{"formula": "α-cristobalite SiO2(101) surface with 4.9 single silanol groups/nm²", "case": "reaction O-GeCl3* + H2O → O-GeCl2(OH)* + HCl (co-reactant's ligand exchange; following O-H* + GeCl4 → O-GeCl3* + HCl; the grafted Ge is bonded to one O of the surface), 1.63 nm² cell", "xc": "RPBE//r2SCAN+rVV10", "remark": "r2SCAN+rVV10 missed its lab check on barriers", "activation barrier (from the adsorbed state) [eV]": 1.17, "transition-state energy (relative to the separated reactants) [eV]": 0.78, "reverse barrier (from the adsorbed products) [eV]": 0.77}